When a neutral vacant K site (Va_K) in KLi6TaO6 [R-3m] (supercell size: 56 atoms, reference: pure elements) is calculated with rev-vdW-DF2 (remark: doubtful: it includes the strain energy of another functional's geometry), the E_form is 3.26 eV. When the (11-20) surface of KTbS2 [R-3m] (4.0 Å film) is calculated with HISS, the net spin moment is 1.50 μ_B/atom. We ran HSE06 on the (100) surface of Sc2RuZn4 [P4/nmm] (13.4 Å film) (remark: doubtful: it includes the strain energy of another functional's geometry) and found that its surface formation energy is 1.46 J/m^2. When the (10-10) surface plane of Y3Ag2Al [P-3m1] (t_film = 13.1 Å) is calculated with r2SCAN+SOC, the E_vac − E_F is 2.97 eV. We ran r2SCAN on neutral antisite Ga on the Se sublattice (Ga_Se) (site 3 of 4) in a sheet of ordered In0.875Ga0.125Se (supercell size: 32 atoms, reference: pure elements) and found that its E_form is 3.36 eV. When KBrF4 [I4/mcm] is calculated with HSE06, the calculated largest gap near E_F is 5.286 eV and the calculated energy gap between occupied and unoccupied states is 5.286 eV. We ran HSE06 on the (100) surface plane of HfTi2Ge2 [P4/mbm] (t_film = 10.4 Å) and found that its calculated band gap E_g is 0.00 eV. When Se substituting for I (site 2 of 4) in MoI3 [Pmmn] (1 in 24) is calculated with r2SCAN+rVV10, the a is 6.501 Å, the lattice parameter b is 12.31 Å, the lattice constant c is 7.116 Å, the mean dopant–neighbour distance over the 2 closest atoms is 2.451 Å and the relative change in volume per atom is -0.935 %. When the (100) surface plane of WPt2Ni [I4/mmm] (t_film = 7.6 Å) is calculated with r2SCAN, the density of states within about 0.2 eV of the Fermi energy is 0.634 states/eV per atom. When a vanadium-on-Hf substitution in ScHf2N3 [P-3m1] (1 of 8 replaced) is calculated with PBEsol, the density of states within about 0.4 eV of the Fermi energy is 0.276 states/eV per atom, the spin polarization near the Fermi level is -1.36 %, the net spin magnetisation per cell is 1.243 Bohr magnetons and the maximum local spin moment is 1.145 Bohr magnetons. We ran HSE06 on ordered W0.25Mo0.75Se0.75Te1.25 [P1] and found that its calculated largest gap near E_F is 1.143 eV and its calculated energy gap between occupied and unoccupied states is 1.143 eV. When a neutral vacant Pt site (Va_Pt) (next to 6 Pt and 6 Rh) in Rh3Pt5 [I4/mmm] (32-atom cell, Rh-rich growth conditions) is calculated with PET-OMAD-S (machine-learned potential), the E_form is 1.49 eV. We ran TASK on a freestanding sheet of Y2CBr2 [R-3m] (1 monolayer) and found that its valence band maximum below the vacuum level is 5.90 eV. We ran SOGGA on the (11-20) surface plane of ordered InP0.75As0.25 [P3m1] (t_film = 8.4 Å) and found that its calculated direct band gap is 1.384 eV. We ran r2SCAN on a Hf-on-Lu substitution (Hf_Lu) in LuF3 [Pm-3m] (1 of 8 replaced) (remark: doubtful) and found that its net spin magnetisation per cell is 0.926 Bohr magnetons. We ran r2SCAN on a K-on-La substitution (K_La) (15-fold site) in LaPtSn2 [P21/m] (1 of 8 replaced) and found that its a is 4.697 Å, its lattice parameter b is 9.575 Å, its lattice constant c is 9.146 Å, its mean dopant–neighbour distance over the 15 closest atoms is 3.408 Å and its relative change in volume per atom is -0.058 %. We ran MACE-MPA-0 (machine-learned potential) on Ti3FeRh2 [P4/mmm] and found that its average volume per atom is 14.4 Å^3/atom. When a neutral K-on-Au antisite in KNa2Au3P2 [R-3m] (32-atom cell, from the pure elements) is calculated with PBEsol (remark: doubtful), the E_form is 1.43 eV. We ran HSE06 on Pb2CdSnTe4 [R3m] and found that its calculated largest gap near E_F is 0.558 eV and its calculated energy gap between occupied and unoccupied states is 0.558 eV. When ordered ZrRhSb0.5As0.5 [P-4m2] is calculated with GAM, the Debye temperature from elastic constants is 327.1 K. When the (110) surface of SrWO4 [Cmc21] (3.7 Å film) is calculated with r2SCAN, the surface formation energy is 0.43 J/m^2. When La2FeGaC [P4/mmm] is calculated with r2SCAN, the a is 5.411 Å, the lattice constant c is 3.731 Å, the D_calc is 6.316 g/cm3, the mean nearest-neighbor separation is 2.485 Å and the mean nearest-neighbour (NN) distance of gallium for a coordination number of 8 is 3.286 Å. When a Be-on-Pd substitution (Be_Pd) in delta-Pd2Al3 (1 of 18 replaced) is calculated with LDA, the density of states within about 0.4 eV of the Fermi energy is 0.234 states/eV per atom. We ran PBEsol on layered LiMoO2 [R-3m] and found that its density of states within about 0.4 eV of the Fermi energy is 0.253 states/eV per atom. We ran OFR2 on the (100) surface plane of ordered Mg0.5Hg0.25Zn0.25S [I-42m] (t_film = 14.2 Å) and found that its valence band maximum below the vacuum level is 5.90 eV. When SrPbSi [Pnma] is calculated with MACE-MPA-0 (machine-learned potential), the ΔH_f is -0.21 eV atom⁻¹. We ran HSE06 on Sb substituting for S in a sheet of SnSSe (1 in 12) (remark: doubtful) and found that its CBM depth below vacuum is 5.49 eV. We ran r2SCAN on a Te-on-S substitution (Te_S) (site 2 of 6) in Cd7S6Se [R3m] (1 of 18 replaced) and found that its a is 4.203 Å, its lattice constant c is 72.11 Å, its mean dopant–neighbour distance over the 4 closest atoms is 2.782 Å and its relative change in volume per atom is 1.616 %. We ran r2SCAN on the neutral Rh self-interstitial (Rh_i) in Mg2RhGa [P63/mmc] (32-atom host supercell) and found that its density of states within about 0.4 eV of the Fermi energy is 0.399 states/eV per atom. When the (010) surface plane of PtNiCu3 [Imm2] (t_film = 3.5 Å) is calculated with EAM (force field), the surface formation energy is 2.04 J/m^2. When InGaSe3 [Cc] is calculated with PET-OMat-S (machine-learned potential), the average volume per atom is 28.6 Å^3/atom. We ran r2SCAN on a (11-20)-cut slab of BaCu2Al (about 13 Å thick, orientation given in the ordered crystal's axes, with lanthanum in place of the outermost barium) and found that its E_vac − E_F is 3.89 eV.